Calculated properties

sinoite (disilicon dinitride oxide), substitutional boron impurity at the silicon site complexed with a substitutional phosphorus impurity at the silicon site, charge 0, atom: B with 3 N at 1.48 to 1.49 Å, part of the defect by r2SCAN ΔSCF (remark: such values missed their lab check, which had only other elements) → B 1s core-level shift with respect to B_Si in the -1 charge state 0.30 eV, B 1s BE shift due to initial-state effects, relative to the B-on-Si defect at q = -1 0.45 eV, final-state contribution to the B 1s core-level shift relative to B on the Si site in charge state -1 -0.15 eV
S-doped bcc Mo Σ75 (3 -4 0)/(2 -11 10) 52.2° asymmetric GB, putative ground state, 1.34 solutes/nm² by PBEsol + Landauer transport (remark: the same calculation in r2SCAN missed its lab check on pure metals' clean boundaries) → RA_doped − RA_clean 0.053 fΩ m², AR 0.959 fΩ m², average probability that an electron coming from the (3 -4 0) grain is reflected 54.2 %, average probability that an electron coming from the (2 -11 10) grain is reflected 53.5 %, ballistic Landauer conductance per unit area 0.5614 ×10¹⁵ S/m²
amorphous InGaZnO4 of low density (4.75 g/cm³), O atom (bonded to 1 In and 2 Ga; 3.37 Å from the defect) at an O vacancy (charge 0; the missing O was bonded to 3 In and 1 Ga; nearest metals In at 1.6 Å, In at 2.2 Å, In at 2.5 Å, Ga at 2.6 Å and Zn at 3.4 Å) by r2SCAN (remark: such values missed their lab check; a learned potential made the glass) → ¹⁷O C_Q 3.90 MHz, quadrupolar asymmetry parameter ηQ 0.62
amorphous Si3N4 with 4.3 F and 4.3 NH per nm², reaction HfCp(NMe2)3 → Hf(C5H5)(NMe2)2* + NMe2* (opening one of the surface's Si-N bonds; HfCp(NMe2)3 = (cyclopentadienyl)tris(dimethylamido)hafnium), 1.16 nm² cell, gas at 10 Pa by transition-state theory on r2SCAN+rVV10 (remark: this method missed its lab check on sticking probabilities; a higher saddle may lie on the way; crowded by its periodic images; its edge-sharing tetrahedra may be unusually reactive; one patch of a glass that a learned potential made; the adsorbed molecule has a nearly broken bond; the saddle covers only part of the step; the slab has a lower form; with estimated vibrations) → log10 of the pre-exponential factor for the reaction from the adsorbed state in s⁻¹ at 250 °C 12.5, log k (base 10, k in s⁻¹) for the surface reaction from the adsorbed state at 250 °C 9.3